DFT results

| formula | space group | system | method | work function [eV] |
|---|---|---|---|---|
| La2Cu3Ga | Fmmm | (111) surface, ending in 2 Cu over 2 La | r2SCAN meta-GGA | 3.21 |
| orthorhombic La₅AuSe₄(0 1 1) surface | Immm | top layer half a layer of Au, then La | r²SCAN+rVV10 | 2.76 |
| tetragonal Nb₂RhPt(1 0 1) surface | I4/mmm | top layer Nb, then Pt | r2SCAN meta-GGA | 3.58 |
| tetragonal YMn₄Al₈(1 0 1) surface | I4/mmm | top layer half a layer of Al, then Al and Mn₂Al₂ | r2SCAN meta-GGA | 4.30 |